Compound	Symmetry	System	Theory	Remark	Result	observed
Co2 Si2 Zr1 (100) surface	I4/mmm	5.6 Å thin film	LDA	-	surface formation energy 3.03 J/m²	-
C1 Hf1 N5 Nb3 Ti2	Cm	-	PBEsol	-	electronic DOS in a window of about ±0.4 eV centered on the Fermi energy 0.402 states/eV per atom	-
AgCuAl2O4	P-6m2	(11-20) surface, 4.4 Å film	PBE+D4	doubtful: it includes the strain energy of another functional's geometry	surface formation energy 1.68 J/m²	-
Cu2 O1	Pn-3m	Co<sub>Cu</sub> center, 1 out of 16	PBE	-	lattice parameter along the a axis 4.307 Å; doped-site bond distance d<sub>avg</sub>, averaged over the 2 nearest neighbours 1.839 Å; change in cell volume per atom -0.149 %	-
CaCdSn4Cu2O8	I4mm	-	PBE+D3(BJ)	doubtful: the cell and its end members may not have kept one structure	mixing energy relative to CaSn<sub>2</sub>CuO<sub>4</sub> and CdSn<sub>2</sub>CuO<sub>4</sub> in the P4mm structure -0.336 meV atom⁻¹	-
HfZrSSe3	P3m1	neutral Hf vacancy, 24-atom cell, from the pure elements	PET-OMat-S+D3(BJ) (machine-learned potential)	-	E<sub>f</sub> 7.09 eV	-
SrMgScCd	-	(110) film, about 8 Å thick	PBEsol	-	electronic DOS in a window of about ±0.2 eV centered on the Fermi energy 1.208 states/eV per atom	-
NbCoPb	Imm2	under +3% of biaxial strain in the (110) plane	PBEsol	-	lattice parameter along the a axis 4.106 Å; unit cell dimension b 4.353 Å; lattice constant c 6.157 Å	-
Al2 Co1 Ru1	P2<sub>1</sub>	-	PET-OMat-S (machine-learned potential)	-	VRH shear modulus G 67.65 GPa; VRH-averaged elastic modulus E 179.4 GPa	-
Cd1 S8 Zn7	P3m1	P<sub>S</sub> center (site 3 of 8), 12.5% P-doped	MS2	doubtful	total spin moment m<sub>s</sub> of the cell 0.363 μB; largest local spin magnetic moment μ<sub>spin</sub> 0.145 μB	-
Si1 Sn1 (100) surface	Pmm2	14.7-Å-thick slab passivated with hydrogen	PBEsol	-	surface energy referenced to the bulk and molecular H<sub>2</sub> 0.213 J/m²	-
Br1 Cs2 I1 (110) surface	P4/mmm	12.4 Å thin film	PBE	-	valence band maximum below the vacuum level 5.04 eV	-
Ge1 Si5	C2/m	-	PBEsol	-	average distance between Ge and its 4 nearest neighbours 2.398 Å	-
S2 Se2 Sn1 Zr1	-	free-standing 2D crystal	r2SCAN	-	theoretical widest gap in the density of states around E<sub>F</sub> 0.245 eV; theoretical ε(lowest unoccupied) − ε(highest occupied) 0.245 eV	-
Al8 Nb3 (110) surface	C2/m	10.6 Å thin film	PBE	-	electronic DOS in a window of about ±0.2 eV centered on the Fermi energy 0.567 states/eV per atom	-
Ge1 Ni4 Si3 Ti4	P-43m	-	PBEsol	-	heat of formation -0.80 eV atom⁻¹	-
VNbO4	I-4m2	(100) surface, 5.8 Å film	MACE-MPA-0 (machine-learned potential)	-	surface formation energy 0.84 J/m²	-
Cd2 Cl1 P1 (11-20) surface	P3m1	8.6 Å thin film	LDA	-	valence band maximum below the vacuum level 5.54 eV	-
1T-PtSe2	P-3m1	-	PBE	-	electronic DOS in a window of about ±0.2 eV centered on the Fermi energy 0.223 states/eV per atom	-
Ni4GeSi3	Amm2	-	PBEsol	-	electronic DOS in a window of about ±0.4 eV centered on the Fermi energy 0.304 states/eV per atom	-
WPBr	R3m	sheet, 1 layer	PBE+D3(BJ)	-	nearest-neighbor distance averaged over all atoms 2.513 Å; z<sub>max</sub> − z<sub>min</sub> of the atomic positions 3.465 Å; lattice parameter along the a axis 3.219 Å	-
high tridymite (SiO<sub>2</sub>)	-	-	PBE	doubtful: it includes the strain energy of another functional's geometry	heat of formation -2.72 eV atom⁻¹	SiO2 (phase not stated): formation enthalpy -910.9 kJ/mol (298.15 K, solid)
Hf1 Mo1 Si1 (010) surface	Pnma	6.9 Å thin film	PBEsol	-	electronic DOS in a window of about ±0.2 eV centered on the Fermi energy 0.580 states/eV per atom	-
zincblende InP (110) surface	-	8.3 Å thin film	PBEsol	-	nearest-neighbor distance averaged over all atoms 2.521 Å; film thickness (nucleus to nucleus) 6.729 Å; shortest interatomic distance 2.510 Å	-